At the DFT (r2SCAN) level, Ga on Si's site next to Ti on Si's site in 4H-SiC [P63mc] (4H polytype, charge -1, on the Si site with 4 C at 1.89 to 1.90 Å and the Si site with 4 C at 1.88 to 1.89 Å) (remark: such values missed their lab check) shows a Si 2p binding energy shift relative to defect-free bulk in the initial-state approximation (single atom 3.5 Å from the defect centre) of -0.49 eV, an initial-state Si 2p core-level binding energy shift relative to the pristine crystal, averaged over 2 atoms at 4.1 Å from the defect center (lower value of 2 inequivalent site types at that distance) of -0.47 eV, a mean Si 2p BE shift vs. defect-free bulk in the initial-state approximation (2 atoms 4.1 Å from the defect centre, higher-valued of 2 groups at this distance) of -0.27 eV, a C 1s binding energy shift relative to defect-free bulk in the initial-state approximation (single atom 4.4 Å from the defect centre) of -0.09 eV and a Si 2p binding energy shift relative to defect-free bulk in the initial-state approximation (single atom 4.6 Å from the defect centre) of -0.26 eV.